Calculated properties

reaction [Zr(OH)4(H2O)2] + Cl⁻ + H⁺ ⇌ [ZrCl(OH)3(H2O)2] + H2O in aqueous solution; ωB97M-V/SMD//B3LYP-D4 with 12 explicit outer waters (remark: not checked against measurements, and ωB97M-V/SMD's mean absolute error on binding constants is 1.8 log units); log10 of the equilibrium constant at 25 °C 2.4; standard Gibbs energy of reaction at 25 °C -13.8 kJ/mol
the aqueous equilibrium [Sb(OH)3] + C2H2O4 ⇌ [Sb(C2O4)(OH)(H2O)] + H2O, ligand, in any protonation state: oxalate; r²SCAN-D4/SMD//B3LYP-D4 with 12 explicit outer waters (remark: not checked against measurements, and ωB97M-V/SMD's mean absolute error on binding constants is 1.8 log units); log10 of the equilibrium constant at 25 °C 5.5
reaction [MoCl3(OH)(H2O)2] + Cl⁻ + H⁺ ⇌ [MoCl4(H2O)2] + H2O in aqueous solution; r²SCAN-D4/SMD//B3LYP-D4 with no outer waters and a literature proton hydration energy (remark: not checked against measurements, and ωB97M-V/SMD's mean absolute error on binding constants is 8.1 log units); log10 of the equilibrium constant at 25 °C 2.0
the aqueous equilibrium [Ru(OH)4(H2O)2] + NH3 ⇌ [Ru(NH3)(OH)4(H2O)] + H2O; PBE0-D3(BJ)/SMD//B3LYP-D4 with no outer waters (remark: not checked against measurements, and ωB97M-V/SMD's mean absolute error on binding constants is 8.1 log units); log10 of the equilibrium constant at 25 °C 8.8